Calculated properties

With r2SCAN meta-GGA, we obtain for Co2SiB (space group P21) (remark: the crystal is unstable) a negative of the reaction energy (−ΔEr) with solid S of 1.03 eV per S atom.

With r²SCAN+rVV10, we obtain for Y4C6N2(N2)3(CN2)6 (space group P1) a ρ_calc of 2.70 g cm⁻³, a formation energy with respect to competing phases of 91 meV per atom, a cohesive energy Ec of 6.23 eV atom⁻¹ and an electronic density of states at the Fermi level N(EF) of 0.06 per eV per atom.